First-principles data

## Zr(cyclo[CCHCHCHCH])Cl3 adsorbed on Si-terminated ZrSi2(021) (axes c < a < b)
rev-vdW-DF2 results
shortest C–Si bond length between adsorbate and surface: 1.92 Å
shortest C–Zr bond length between adsorbate and surface: 2.65 Å
longest Zr–C bond in the adsorbed species: 2.53 Å
r<sub>max</sub>(C–C), adsorbate-internal bonds: 1.45 Å
longest Zr–Cl bond in the adsorbed species: 2.39 Å

## ordered ZnSe<sub>0.25</sub>S<sub>0.75</sub> (P-43m), Br-on-S substitution (Br<sub>S</sub>), ordered phase of the alloy
r2SCAN results
Bader charge on Br for defect charge state q = +1: -0.57 e

## aluminum nitride, Ge-vacancy pair (Ge<sub>Al</sub>–V<sub>N</sub>), spin magnetic moments of 1 and 0 μB in charge states -1 and -2, respectively, metastable in charge state -2
r2SCAN results
remark: one charge is never the lowest (negative U); this method missed its lab check
(-2/-1) thermodynamic transition level above the valence band edge: 4.64 eV
(-2/-1) thermodynamic transition level below the conduction band edge: 0.26 eV

## ZnF<sub>2</sub>(110) slab, ligand transfer F* + Hacac → acac* + HF, which hands acac to a top Zn atom (originally bonded to 5 F), surface area of 1.65 nm² per cell
transition-state theory on HSE06-D3(BJ)//r²SCAN+rVV10 results
remark: r2SCAN+rVV10 missed its lab check on barriers; a lower path may exist; the products lie above the transition state
log10(k/s⁻¹) from the adsorbed state at 150 °C: 1.6
log10(k/s⁻¹) from the adsorbed state at 250 °C: 3.8
log10(k/s⁻¹) from the adsorbed state at 350 °C: 5.3